Simulation summary

compound & symmetry & method & result \\
\hline
Ti$_{13}$O$_{22}$ & P$\bar{1}$, no. 2 & r2SCAN+U & CBM effective mass 35.00 mₑ \\
Y3MgIr2PdZn2 & Amm2 & r2SCAN & real relative permittivity (n² − k²) at 633 nm -5.9; ε$_{2}$ at 633 nm 18 \\